crystal	space group	system	functional	remark	Tr(Δρ_0)/(3c) (c → 0) [μΩ cm per at.%]	Δρ_0,a/c in the dilute limit [μΩ cm per at.%]	dρ_0,b/dc (c → 0) [μΩ cm per at.%]	out-of-plane (c-axis) residual resistivity per at.%, dilute limit [μΩ cm per at.%]
ZrSi2	Cmcm, #63	P-on-Si substitution, the 4c Si site whose nearest neighbor is Si at 2.39 Å	r2SCAN + defect scattering theory	not checked against measurements	3.56	3.06	5.49	2.13